Compound  Case  Method  Remark  Infrared intensity (per cell, field normal to the surface) [km/mol]
low-cristobalite SiO2(101) (single-silanol coverage: 4.9 nm⁻²)  band of the scissor of CH2 bonded to C and Zn (one mode per cell) at the reacting site after the step Hf-O-H* + ZnEt2 → Hf-O-ZnEt* + C2H6 (earlier: HfCl4 binds at O-H and loses Cl as HCl, then H2O replaces the grafted group's Cl with OH, releasing HCl (three times)), 1.6 nm² per periodic cell  PBEsol  not checked against measurements; another conformer than in r2SCAN+rVV10; the product may have lower forms  1.4